Computed values

Task: estimate the SCAN result for a 2D slab of Nb2 Pd1 S6.
Answer: computed band gap 0.00 eV

Task: estimate the PBEsol result for ordered Hf0.5Zr0.5O2 [Pc] (at 5 GPa) (remark: doubtful).
Answer: largest Hf–ligand distance in the first coordination shell 2.194 angstrom

Q: What does PBEsol give for Sc3Ta3Al2N2 [Amm2] (+3% uniaxial strain along [100])?
A: The cell volume per atom is 15.5 Å3/atom.

Q: What does PET-MAD-S 1.6 (machine-learned potential) give for Mo1 Re3 S4 Te4 [R3m]?
A: The formation energy per atom is -0.53 eV/atom.

Q: What does r2SCAN+rVV10 give for CdTeMoO6 [P-421m]?
A: The computed smallest valence-to-conduction band gap at the same k-point is 3.542 eV.
Experiment gives CdTeMoO6 (P-421m) a band gap of 3.59 eV (tetragonal).

Task: estimate the PBEsol result for Fe2 N1 Ni2 [Cmmm].
Answer: lattice parameter a 5.927 angstrom, unit-cell edge length b 6.171 angstrom, theoretical density 8.085 g/cm^3 and average nearest-neighbor distance ⟨dNN⟩ 1.878 angstrom

Task: estimate the LAK result for InAlNSb [R3m] (at 4 GPa) (remark: doubtful).
Answer: mean carrier speed at the Fermi energy 5.994 10⁵ m/s

Task: estimate the PBE result for Mo1 Se4 V1 [P-6m2] (remark: doubtful: it includes the strain energy of another functional's geometry).
Answer: formation energy per atom -0.68 eV/atom

Q: What does PBE+D3(BJ) give for calcium stannate (CaSnO3) [Amm2] (remark: doubtful: it includes the strain energy of another functional's geometry)?
A: The formation energy per atom is -2.19 eV/atom.

Q: What does PBEsol give for ordered Sn0.5Ge0.5O2 [Cmmm] (+1% biaxial strain in the (001) plane)?
A: The cell volume per atom is 10.9 Å3/atom.

Task: estimate the PBEsol0 result for ordered Mg0.5Hg0.5Se [P3m1].
Answer: computed band gap 1.59 eV

Task: estimate the MACE-MPA-0 (machine-learned potential) result for As1 Li2 Mg1 O8 P1 Sr1 [P3] (remark: without LO-TO splitting).
Answer: highest phonon wavenumber at q = 0 (without LO–TO splitting) 1013 cm-1

Task: estimate the PBEsol result for a sheet of PbI2.
Answer: E_vac − E_VBM 6.32 eV

Q: What does PBE+D3(BJ) give for cubic SrF2 [Fm-3m] (+1.5% biaxial strain in the (001) plane)?
A: The reciprocal of the direction-averaged inverse hole effective mass is 2.258 m_0, the total energy per atom referenced to zero strain is 2.606 meV per atom and the mean biaxial stress (tension positive) is 1.909 GPa.

Task: estimate the PBE result for Mo1 Nb1 Si8 W2 [Cmmm] (-3% biaxial strain in the (100) plane) (remark: doubtful: the average over energy may be far from the value at the Fermi level itself, and can even change the other way).
Answer: electronic density of states near the Fermi level (within about 0.4 eV) 0.215 states/eV per atom

Task: estimate the LDA result for CaZn2Sb2 [P-3m1] (at 4 GPa).
Answer: electronic density of states near the Fermi level (within about 0.2 eV) 0.051 states/eV per atom